r²SCAN run on Ni3SnBi (Pnma, #62), (001) surface (remark: on (001), next to Ni) finished: r2SCAN E_act for surface dissociation of CO2 (gas-phase initial state) = 0.90 eV, CO2 dissociation barrier relative to the adsorbed molecule at the r2SCAN level = 1.02 eV, transition-state energy ETS for dissociative adsorption of CO2 (r²SCAN) = 0.90 eV
r²SCAN run on In8Te (P-3m1), (01-13) surface (remark: on (01−13), next to In) finished: r2SCAN E_act for surface dissociation of CO2 (gas-phase initial state) = 1.34 eV, CO2 dissociation barrier relative to the adsorbed molecule at the r2SCAN level = 1.45 eV, transition-state energy ETS for dissociative adsorption of CO2 (r²SCAN) = 1.34 eV